DFT-PBEsol run on CoPtNi (space group P-6m2) (remark: doubtful) finished: spin-orbit-induced magnetic anisotropy energy (positive for an easy axis) = -1.703 meV per atom, magnetocrystalline anisotropy constant K (K > 0 for an easy axis) = -22.36 MJ/m³
DFT-HSE06 run on wolframite-type scandium niobate finished: E_f = -3.29 eV/atom